DFT results

According to r2SCAN, the face-centred cubic Rh(111) / S / face-centred cubic Rh(111) stack with S at 12.4 × 10¹⁴ cm⁻² (bottom to top, close-packed rows parallel, leads twinned) (remark: an idealized interface; a lower structure may exist) has a net Bader charge of the S normalized to interface area of -4.4 e/nm². According to r2SCAN, the face-centred cubic Ir(111) / S / face-centred cubic Ir(111) stack with S at 6.9 × 10¹⁴ cm⁻² (bottom to top, close-packed rows parallel, leads twinned) (remark: an idealized interface) has a net Bader charge of the S normalized to interface area of -2.0 e/nm².